Computed values

crystal & space group & method & result \\
\hline
tetragonal Na4KRbP2 & #123 & r2SCAN meta-GGA & E_form -0.4 eV/atom \\
Ca2TiSnO6 & R3 & r2SCANh & magnetic moment 0.0 μ_B/atom \\